a single magnesium adatom at a close-packed step of Mo(110) was studied in RPBE (remark: the same calculation in r2SCAN+rVV10 missed its lab check on metal adatoms), where its Ead at the lower side of the step edge (isolated-atom reference, negative = stable) equals -2.183 eV.